Simulation summary

Calculations on alpha-Ta2C [No. 164] with DFT-r2SCAN yield a bulk modulus of 273 GPa. With DFT-r2SCAN, we obtain for SmPdGa [Pnma] a shear modulus of 23 GPa and a Young's modulus of 63 GPa.